{"formula": "stishovite (silica)", "case": "neutral silicon vacancy (V_Si), Si-rich chemical potentials, 24 atoms per supercell, biaxial ε_∥ = +1.2% in (001)", "xc": "SevenNet-0+D3(BJ) (machine-learned potential)", "ΔE_f [eV]": 15.21}
{"formula": "TaSiC2", "sg": "P3m1", "case": "neutral Si vacancy (site 2 of 2), under +1.5% of biaxial strain in the (0001) plane (on the ordered crystal's own axes), 32-atom cell, from the pure elements", "xc": "DFT (PBE)", "ΔE_f [eV]": 5.12}
{"formula": "rock-salt magnesium selenide", "case": "neutral magnesium vacancy (V_Mg), selenium-rich, 54 atoms/cell", "xc": "DFT (r2SCAN)", "ΔE_f [eV]": 1.89}
{"formula": "ordered In0.5Ga0.5Se", "sg": "P-6m2", "case": "neutral indium vacancy (V_In), 32-site supercell, all Δμ = 0 relative to the elemental phases", "xc": "DFT-LDA", "remark": "doubtful: it includes the strain energy of another functional's geometry", "ΔE_f [eV]": 2.55}
{"formula": "SnS2", "sg": "I-42d", "case": "neutral Sn vacancy, 30-atom cell, Sn-rich", "xc": "PET-MAD-S 1.6 (machine-learned potential)", "ΔE_f [eV]": 2.64}
{"formula": "Ta3WN4", "sg": "P-6m2", "case": "neutral tantalum vacancy (V_Ta) (site 1 of 2), 32-site supercell, all Δμ = 0 relative to the elemental phases", "xc": "MS2", "remark": "doubtful: it includes the strain energy of another functional's geometry", "ΔE_f [eV]": 1.71}
{"formula": "Si4Ge3Sn", "sg": "P3m1", "case": "neutral Ge vacancy (next to 4 Ge), 32-atom cell, from the pure elements", "xc": "PET-OMat-S (machine-learned potential)", "ΔE_f [eV]": 2.37}
{"formula": "InGa5As6", "sg": "P1", "case": "neutral Ga vacancy (site 4 of 5), 24-atom cell, from the pure elements", "xc": "MS2", "remark": "doubtful: it includes the strain energy of another functional's geometry", "ΔE_f [eV]": 3.34}